With DFT (r2SCAN), we obtain for GeF2 [No. 19] an E_f of -2.18 eV atom⁻¹. Measurements on it find a formation enthalpy of -157.35 kcal/mol (298 K).
Calculations on La2Pt4ZnSi3 [No. 115] with DFT (r2SCAN) yield an E_f of -1.13 eV atom⁻¹.